crystal	case	method	remark	result
InGaZnO₄ quenched into the amorphous state at 3 K ps⁻¹	Ga atom (bonded to 4 O; 3.60 Å from the defect) at an O vacancy with one H 2.4 Å away (charge -1; as H on metal; the missing O was bonded to 2 Ga and 1 Zn; the metals nearest to the vacant site are Zn at 1.4 Å, Ga at 1.4 Å, Ga at 2.0 Å, Zn at 3.4 Å and Zn at 3.7 Å)	r²SCAN	such values missed their lab check; a learned potential made the glass; it may ionize in a larger cell; metals trap two of the electrons, and in HSE06 such forms are almost never as stable as charge +1	⁷¹Ga quadrupolar coupling constant C_Q 30.2 MHz; asymmetry parameter η of the electric field gradient tensor 0.30
amorphous Ga-Zn oxide (Ga:Zn = 2:1)	Ga atom (bonded to 4 O; 3.68 Å from the defect) at interstitial H (charge +1; as a hydroxyl; nearest metals Ga at 2.3 Å, Ga at 2.6 Å, Ga at 2.7 Å, Ga at 3.1 Å and Ga at 3.3 Å)	LAK on r2SCAN geometries	such values missed their lab check; a learned potential made the glass; includes a lasting rearrangement of the glass	⁷¹Ga quadrupolar coupling constant C_Q -11.7 MHz
a-InGaO (In:Ga = 1:2)	Ga atom (bonded to 4 O; 2.50 Å from the defect) at interstitial H (charge -1; as a hydroxyl; nearest metals Ga at 2.4 Å, Ga at 2.5 Å, Ga at 2.7 Å, Ga at 2.8 Å and In at 3.2 Å)	LAK on r2SCAN geometries	such values missed their lab check; a learned potential made the glass; it may ionize in a larger cell; metals trap two of the electrons, and in HSE06 such forms are almost never as stable as charge +1	⁷¹Ga quadrupolar coupling constant C_Q -16.2 MHz
amorphous Ga-Zn oxide (Ga:Zn = 1:1)	Ga atom (bonded to 4 O; 3.95 Å from the defect) at an O vacancy holding one H (charge +1; as H on metal; the missing O was bonded to 1 Ga and 2 Zn; nearest metals Ga at 1.7 Å, Zn at 2.0 Å, Zn at 2.2 Å, Zn at 2.9 Å and Zn at 3.8 Å)	HSE06 on r2SCAN geometries	such values missed their lab check; a learned potential made the glass	⁷¹Ga quadrupolar coupling constant C_Q 14.6 MHz
amorphous Ga2O3	Ga atom (bonded to 5 O; to 4 O without the defect; 2.56 Å from the defect) at interstitial H (charge -1; as a hydroxyl; nearest metals Ga at 2.5 Å, Ga at 2.6 Å, Ga at 3.1 Å, Ga at 3.1 Å and Ga at 3.2 Å)	r²SCAN	such values missed their lab check; a learned potential made the glass; metals trap two of the electrons; includes a lasting rearrangement of the glass	⁷¹Ga quadrupolar coupling constant C_Q -16.5 MHz; asymmetry parameter η of the electric field gradient tensor 0.63
a-GaZnO (Ga:Zn = 5:1)	Ga atom (bonded to 4 O; 3.89 Å from the defect) at an O vacancy holding one H (charge -1; as H on metal; the missing O was bonded to 2 Ga and 1 Zn; nearest metals Ga at 1.6 Å, Ga at 1.6 Å, Zn at 2.3 Å, Ga at 2.9 Å and Ga at 3.1 Å)	LAK on r2SCAN geometries	such values missed their lab check; a learned potential made the glass; metals trap two of the electrons	⁷¹Ga quadrupolar coupling constant C_Q -9.9 MHz
a-InGaO (In:Ga = 2:1)	Ga atom (bonded to 5 O; 2.78 Å from the defect) at interstitial H (charge -1; as a hydroxyl; nearest metals In at 2.6 Å, In at 2.6 Å, In at 2.6 Å, Ga at 2.8 Å and In at 2.9 Å)	LAK on r2SCAN geometries	such values missed their lab check; a learned potential made the glass; it may ionize in a larger cell; metals trap two of the electrons, and in HSE06 such forms are almost never as stable as charge +1	⁷¹Ga quadrupolar coupling constant C_Q -6.5 MHz
amorphous indium gallium zinc oxide with an atomic ratio of In:Ga:Zn = 1:4:1	Ga atom (bonded to 5 O; to 4 O without the defect; 3.90 Å from the defect) at an O vacancy holding two H (charge +2; as one H on metal and a hydroxyl; the missing O was bonded to 1 In, 1 Ga and 1 Zn; nearest metals Ga at 2.0 Å, In at 2.2 Å, Zn at 2.2 Å, Ga at 3.2 Å and Ga at 3.8 Å)	LAK on r2SCAN geometries	such values missed their lab check; a learned potential made the glass	⁷¹Ga quadrupolar coupling constant C_Q -26.3 MHz
amorphous indium gallium zinc oxide with an atomic ratio of In:Ga:Zn = 2:1:3	Ga atom (bonded to 5 O; 3.26 Å from the defect) at two interstitial H from a split H2 (charge 0; as one H on metal and a hydroxyl; the metals nearest to either H are Zn at 1.7 Å, Zn at 1.8 Å, Zn at 2.2 Å, In at 2.6 Å and In at 2.8 Å)	HSE06 on r2SCAN geometries	such values missed their lab check; a learned potential made the glass	⁷¹Ga quadrupolar coupling constant C_Q -10.4 MHz
amorphous In-Ga-Zn oxide (In:Ga:Zn = 2:3:1)	Ga atom (bonded to 4 O; 3.60 Å from the defect) at interstitial H (charge -1; as H on metal; nearest metals In at 1.7 Å, In at 3.0 Å, Ga at 3.1 Å, Ga at 3.3 Å and Ga at 3.6 Å)	HSE06 on r2SCAN geometries	such values missed their lab check; a learned potential made the glass; usually not the lowest form at this charge	⁷¹Ga quadrupolar coupling constant C_Q -8.2 MHz
a-InGaO (In:Ga = 1:5)	Ga atom (bonded to 4 O; 3.68 Å from the defect) at an O vacancy (charge +2; the missing O was bonded to 1 In and 2 Ga; nearest metals Ga at 2.4 Å, Ga at 2.6 Å, In at 2.6 Å, In at 3.0 Å and Ga at 3.1 Å)	r²SCAN	such values missed their lab check; a learned potential made the glass; includes a lasting rearrangement of the glass; the sign means little, as η is near 1	⁷¹Ga quadrupolar coupling constant C_Q -27.9 MHz; asymmetry parameter η of the electric field gradient tensor 0.94
amorphous indium gallium zinc oxide with an atomic ratio of In:Ga:Zn = 1:1:2	Ga atom (bonded to 4 O; 3.21 Å from the defect) at an O vacancy (charge +2; the missing O was bonded to 2 In and 1 Ga; nearest metals In at 2.3 Å, In at 2.3 Å, Ga at 3.2 Å, Ga at 3.3 Å and Ga at 3.3 Å)	HSE06 on r2SCAN geometries	such values missed their lab check; a learned potential made the glass; includes a lasting rearrangement of the glass	⁷¹Ga quadrupolar coupling constant C_Q -18.0 MHz
amorphous indium gallium zinc oxide with an atomic ratio of In:Ga:Zn = 10:1:1	Ga atom (with a share of the trapped electrons; neighbours O at 1.85, 1.90 and 1.94 Å; nearest metal Ga at 2.67 Å; 1.68 Å from the defect) at an O vacancy (charge 0; the missing O was bonded to 2 Ga and 1 Zn; nearest metals Ga at 1.5 Å, Ga at 1.7 Å, Zn at 2.1 Å, Ga at 3.2 Å and In at 3.5 Å)	HSE06 on r2SCAN geometries	such values missed their lab check; a learned potential made the glass; it may ionize in a larger cell	⁷¹Ga quadrupolar coupling constant C_Q 18.5 MHz; asymmetry parameter η of the electric field gradient tensor 0.65
a-GaZnO (Ga:Zn = 1:5)	Ga atom (bonded to 4 O; 3.68 Å from the defect) at interstitial H (charge +1; as a hydroxyl; nearest metals Zn at 2.4 Å, Zn at 2.6 Å, Zn at 3.1 Å, Ga at 3.1 Å and Zn at 3.1 Å)	r²SCAN	such values missed their lab check; a learned potential made the glass	⁷¹Ga quadrupolar coupling constant C_Q -12.7 MHz; asymmetry parameter η of the electric field gradient tensor 0.77
amorphous indium gallium zinc oxide with an atomic ratio of In:Ga:Zn = 1:3:6	Ga atom (bonded to 4 O; 3.51 Å from the defect) at an O vacancy holding one H (charge +1; as H on metal; the missing O was bonded to 1 Ga and 3 Zn; nearest metals Zn at 1.6 Å, Ga at 2.3 Å, Zn at 2.5 Å, Ga at 3.0 Å and Zn at 3.2 Å)	r²SCAN	such values missed their lab check; a learned potential made the glass	⁷¹Ga quadrupolar coupling constant C_Q -17.2 MHz; asymmetry parameter η of the electric field gradient tensor 0.14
a-GaZnO (Ga:Zn = 1:2)	Ga atom (bonded to 4 O at 1.84 to 1.90 Å), sample 6, generated by quenching, no defect introduced	HSE06 on r2SCAN geometries	such values missed their lab check; a learned potential made the glass	⁷¹Ga quadrupolar coupling constant C_Q 18.3 MHz
a-InGaO (In:Ga = 1:1)	Ga atom (bonded to 4 O; 3.84 Å from the defect) at interstitial H (charge +1; as a hydroxyl; nearest metals In at 2.5 Å, Ga at 2.7 Å, In at 2.7 Å, In at 2.8 Å and Ga at 2.9 Å)	HSE06 on r2SCAN geometries	such values missed their lab check; a learned potential made the glass	⁷¹Ga quadrupolar coupling constant C_Q -17.5 MHz
amorphous In-Ga-Zn oxide (In:Ga:Zn = 3:1:1)	Ga atom (bonded to 4 O; 3.63 Å from the defect) at interstitial H (charge -1; as a hydroxyl; nearest metals Ga at 2.4 Å, Zn at 2.5 Å, In at 2.6 Å, In at 2.8 Å and In at 2.9 Å)	LAK on r2SCAN geometries	such values missed their lab check; a learned potential made the glass; it may ionize in a larger cell; metals trap two of the electrons, and in HSE06 such forms are almost never as stable as charge +1; includes a lasting rearrangement of the glass	⁷¹Ga quadrupolar coupling constant C_Q -21.0 MHz